DFT results

the reaction CHCHCHCHCH* + O* → CHCHCHCHC* + OH* on Rh(111) by harmonic transition-state theory on r2SCAN+rVV10//rev-vdW-DF2 (remark: the same calculation in rev-vdW-DF2 missed its lab check on barriers; the slab's lower magnetic state isn't used) → lg(k$_{f}$/s⁻¹) at 200 °C, site-normalised, unit coverages 0.1, lg(k$_{f}$/s⁻¹) at 300 °C, site-normalised, unit coverages 2.4, lg(k$_{f}$/s⁻¹) at 400 °C, site-normalised, unit coverages 4.1, common logarithm of the rate constant of the back reaction in s⁻¹ per site, at 300 °C and unit coverages 1.8
Mo(C$_{2}$H$_{5}$)F$_{3}$* → MoF$_{3}$* + C$_{2}$H$_{5}$* on Mo(110) by harmonic transition-state theory on rev-vdW-DF2 (remark: this method missed its lab check on barriers) → log10 k$_{fwd}$ (s⁻¹) at 200 °C 8.3, log10 k$_{fwd}$ (s⁻¹) at 300 °C 9.2, log10 k$_{fwd}$ (s⁻¹) at 400 °C 9.8, common logarithm of the rate constant of the back reaction in s⁻¹ per site, at 300 °C and unit coverages 6.5